Calculated properties

HSE06 on r2SCAN geometries gives a Zn atom (bonded to 4 O; to 5 O without the defect; 2.66 Å from the defect) at interstitial H (charge +1; as a hydroxyl; nearest metals Zn at 2.4 Å, Zn at 2.5 Å, Zn at 2.7 Å, In at 2.8 Å and Zn at 3.0 Å) in amorphous In-Zn mixed oxide with a molar In-to-Zn ratio of 1:3 (remark: such values missed their lab check; a learned potential made the glass) a ⁶⁷Zn quadrupolar coupling constant C_Q of 30.2 MHz.
LAK on r2SCAN geometries predicts that a Zn atom (bonded to 4 O; 2.43 Å from the defect) at an O vacancy with one H 2.6 Å away (charge -1; as H on metal; the missing O was bonded to 1 Ga and 2 Zn; the metals nearest to the vacant site are Zn at 1.4 Å, Zn at 1.5 Å, Zn at 1.8 Å, Ga at 2.5 Å and Zn at 2.9 Å) in amorphous Ga-Zn mixed oxide with a molar Ga-to-Zn ratio of 1:5 (remark: such values missed their lab check; a learned potential made the glass; it may ionize in a larger cell; metals trap two of the electrons, and in HSE06 such forms are almost never as stable as charge +1; the sign means little, as η is near 1) has a ⁶⁷Zn quadrupolar coupling constant C_Q of -17.9 MHz.
HSE06 on r2SCAN geometries predicts that a Zn atom (bonded to 3 O; to 4 O without the defect; 3.00 Å from the defect) at an O vacancy (charge +2; the missing O was bonded to 2 In and 2 Zn; nearest metals Zn at 2.3 Å, Zn at 2.3 Å, In at 2.7 Å, In at 3.0 Å and Zn at 3.0 Å) in amorphous In-Zn oxide (In:Zn = 1:2) (remark: such values missed their lab check; a learned potential made the glass) has a ⁶⁷Zn quadrupolar coupling constant C_Q of 51.7 MHz.
DFT-r2SCAN gives a Zn atom (bonded to 4 O; 2.41 Å from the defect) at interstitial H (charge +1; as a hydroxyl; nearest metals Zn at 2.4 Å, Zn at 2.4 Å, Zn at 2.5 Å, Zn at 2.6 Å and Zn at 2.7 Å) in amorphous In-Zn oxide (In:Zn = 1:5) (remark: such values missed their lab check; a learned potential made the glass; includes a lasting rearrangement of the glass; the sign means little, as η is near 1) a ⁶⁷Zn quadrupolar coupling constant C_Q of -25.2 MHz and an EFG asymmetry parameter η of 0.99.
HSE06 on r2SCAN geometries gives a Zn atom (bonded to 4 O; 3.48 Å from the defect) at an O vacancy with one H 3.9 Å away (charge -1; as H on metal; the missing O was bonded to 4 Zn; the metals nearest to the vacant site are Zn at 1.6 Å, Zn at 1.8 Å, Zn at 1.9 Å, Zn at 2.1 Å and Zn at 2.9 Å) in amorphous Ga-Zn mixed oxide with a molar Ga-to-Zn ratio of 1:2 (remark: such values missed their lab check; a learned potential made the glass; it may ionize in a larger cell; metals trap two of the electrons, and in HSE06 such forms are almost never as stable as charge +1) a ⁶⁷Zn quadrupolar coupling constant C_Q of 9.4 MHz.
LAK on r2SCAN geometries predicts that a Zn atom (bonded to 4 O; 3.83 Å from the defect) at interstitial H (charge -1; as a hydroxyl; nearest metals Ga at 2.4 Å, Ga at 2.6 Å, Zn at 2.7 Å, Ga at 2.8 Å and Ga at 2.8 Å) in amorphous Ga-Zn mixed oxide with a molar Ga-to-Zn ratio of 1:1 (remark: such values missed their lab check; a learned potential made the glass; metals trap two of the electrons; the sign means little, as η is near 1) has a ⁶⁷Zn quadrupolar coupling constant C_Q of -8.4 MHz.